[r²SCAN] LaNiRhGaSn in P4/nmm: electrons per atom (filled shells, Sn 5s) = 1.3, band centre from the Fermi level (filled shells, Sn 5s) = -7.88 eV, electrons per atom (filled shells, Sn 5p) = 2.7, band centre from the Fermi level (filled shells, Sn 5p) = -2.95 eV
[r²SCAN] cubic Ba6Sr2Pd in Fm-3m, no. 225: electrons per atom (filled shells, Ba 5p) = 6.0, band centre from the Fermi level (filled shells, Ba 5p) = -14.66 eV, electrons per atom (filled shells, Pd 4d) = 9.7, band centre from the Fermi level (filled shells, Pd 4d) = -3.20 eV
[r²SCAN] La2Co4GeSi3 in P4mm: electrons per atom (filled shells, Ge 4s) = 1.4, band centre from the Fermi level (filled shells, Ge 4s) = -9.10 eV, electrons per atom (filled shells, Ge 4p) = 3.0, band centre from the Fermi level (filled shells, Ge 4p) = -3.22 eV, electrons per atom (filled shells, Si 3p) = 3.0, band centre from the Fermi level (filled shells, Si 3p) = -3.30 eV
[r²SCAN] orthorhombic La3RhGe in Pnma, no. 62: electrons per atom (filled shells, Ge 4s) = 1.4, band centre from the Fermi level (filled shells, Ge 4s) = -7.72 eV, electrons per atom (filled shells, Ge 4p) = 3.0, band centre from the Fermi level (filled shells, Ge 4p) = -1.49 eV
[r²SCAN] PbBiVO5 in P-1: electrons per atom (filled shells, Bi 6p) = 1.3, band centre from the valence band top (filled shells, Bi 6p) = -3.41 eV, electrons per atom (filled shells, V 3d) = 3.0, band centre from the valence band top (filled shells, V 3d) = -3.42 eV, electrons per atom (filled shells, O 2p) = 4.9, band centre from the valence band top (filled shells, O 2p) = -2.46 eV
[r²SCAN] orthorhombic Ca3Zn3Al in Cmcm, no. 63: electrons per atom (filled shells, Zn 3d) = 10, band centre from the Fermi level (filled shells, Zn 3d) = -7.41 eV, electrons per atom (filled shells, Al 3p) = 3.7, band centre from the Fermi level (filled shells, Al 3p) = -1.98 eV
[r²SCAN] CaMg2In2 in I4/mmm: electrons per atom (filled shells, In 5s) = 1.5, band centre from the Fermi level (filled shells, In 5s) = -5.70 eV, electrons per atom (filled shells, In 5p) = 3.3, band centre from the Fermi level (filled shells, In 5p) = -1.82 eV
[r²SCAN+rVV10] triclinic C12H11N3O2 in P-1, no. 2: electrons per atom (filled shells, N 2p) = 3.4, band centre from the valence band top (filled shells, N 2p) = -4.80 eV
[r²SCAN] hexagonal Hf3Zr4 in P6_3/m, no. 176: electrons per atom (filled shells, Hf 5d) = 3.0, band centre from the Fermi level (filled shells, Hf 5d) = -1.69 eV, electrons per atom (filled shells, Zr 4d) = 3.1, band centre from the Fermi level (filled shells, Zr 4d) = -1.61 eV
[r²SCAN] K2LaBiO4 in P2/m: electrons per atom (filled shells, Bi 6s) = 1.8, band centre from the valence band top (filled shells, Bi 6s) = -8.70 eV, electrons per atom (filled shells, Bi 6p) = 1.4, band centre from the valence band top (filled shells, Bi 6p) = -3.57 eV, electrons per atom (filled shells, O 2p) = 5.0, band centre from the valence band top (filled shells, O 2p) = -2.08 eV
[r²SCAN+rVV10] orthorhombic OsOF5 in Pnma, no. 62: electrons per atom (filled shells, Os 5d) = 4.6, band centre from the valence band top (filled shells, Os 5d) = -6.45 eV, electrons per atom (filled shells, O 2p) = 4.2, band centre from the valence band top (filled shells, O 2p) = -4.19 eV, electrons per atom (filled shells, F 2p) = 5.4, band centre from the valence band top (filled shells, F 2p) = -3.64 eV
[r²SCAN] rhombohedral Ca4PdAgAu2 in R-3m, no. 166: electrons per atom (filled shells, Pd 4d) = 9.7, band centre from the Fermi level (filled shells, Pd 4d) = -2.75 eV, electrons per atom (filled shells, Ag 4d) = 9.9, band centre from the Fermi level (filled shells, Ag 4d) = -5.20 eV, electrons per atom (filled shells, Au 5d) = 9.8, band centre from the Fermi level (filled shells, Au 5d) = -4.80 eV